DFT results

r2SCAN on r2SCAN+rVV10 geometries run on amorphous SiO2 of low density, one HF molecule (remark: not checked against measurements; the glass is a bond-switching model; in some cells one of the path's saddles is unconfirmed, so the barrier may be too low, or a lower path may be missing) finished: energy barrier for permeation from the gas phase to the highest saddle point on the most favourable path through the glass, median across 5 simulation cells = -0.13 eV, median diffusion barrier over 5 cells (highest point on the lowest-barrier path through the glass, relative to the lowest-energy site) = 0.25 eV
PBE0-D3(BJ) on r2SCAN+rVV10 geometries run on OSG (SiCOH) with two methyl groups per three Si atoms (modeled as Si₂₇C₁₈O₄₅H₅₄), one CO2 molecule, at the limiting aperture of a single model cell, centered 1.94 Å from the closest atom of the undeformed glass, with a nearest contact of 2.41 Å from diffusant O to network H (remark: not checked against measurements; the glass is a bond-switching model; what the saddle joins is unconfirmed; the top is approximate, as no saddle converged) finished: Ea for permeation (highest transition state on the easiest route through the glass vs. the free gas) = -0.15 eV, overall diffusion barrier along the optimal minimum-energy path (MEP) through the glass, referenced to the lowest-energy site = 0.15 eV